Calculated properties

Formula  Space group  System  Theory  Remark  Result
CuPAsN  C2  -  TASK  -  density of states within about 0.4 eV of the Fermi energy 0.034 states/eV per atom
AgAl  Pmmn  neutral Al vacancy, 32-atom cell  PBEsol  -  density of states within about 0.4 eV of the Fermi energy 0.267 states/eV per atom
cubic NbNiCuAl  #216  neutral Nb-site vacancy, simulation box of 32 atoms  PBEsol  -  density of states within about 0.4 eV of the Fermi energy 0.391 states/eV per atom
cubic Mn3Fe8Si5  #221  Ge substituting for Si (site 3 of 3), 10% Ge doping  r2SCAN  -  density of states within about 0.4 eV of the Fermi energy 0.539 states/eV per atom; near-E_F spin polarization 89.68 %; cell spin magnetic moment 18 Bohr magnetons; maximum site-projected spin moment 3.015 Bohr magnetons
V4AuCuC2  P-6m2  -  HISS  -  density of states within about 0.4 eV of the Fermi energy 0.488 states/eV per atom
tetragonal IrPt2Ni3Al6  #99  neutral Ni-site vacancy (next to 8 Al, 1 Ir and 5 Ni), simulation box of 48 atoms  PBEsol  doubtful: a reported test of magnetic order or of stability may not show what is said of it  density of states within about 0.4 eV of the Fermi energy 0.366 states/eV per atom
Co2FeAl  Fm-3m  W substituting for Co, 1 in 16  LDA  -  density of states within about 0.4 eV of the Fermi energy 0.724 states/eV per atom; near-E_F spin polarization -34.41 %; cell spin magnetic moment 35.76 Bohr magnetons; maximum site-projected spin moment 2.623 Bohr magnetons
cubic BaIrP  #198  Sb substituting for P, 1/16 substitution  PBEsol  -  density of states within about 0.4 eV of the Fermi energy 0.312 states/eV per atom
rhombohedral ZrTiV2N4  #160  -  r2SCAN  doubtful: the cells may be in different spin or electronic states, so their differences needn't come from the stated change  density of states within about 0.4 eV of the Fermi energy 0.578 states/eV per atom
tetragonal NbPd14Zn  #123  In substituting for Pd (site 1 of 5), 1/28 substitution  WC  doubtful: the average over energy may be far from the value at the Fermi level itself, and can even change the other way  density of states within about 0.4 eV of the Fermi energy 0.970 states/eV per atom
triclinic In5AlAs6  #2  -  HISS  -  density of states within about 0.4 eV of the Fermi energy 0.417 states/eV per atom
Zr6AgGa  Pm-3  -  r2SCAN  -  density of states within about 0.4 eV of the Fermi energy 0.904 states/eV per atom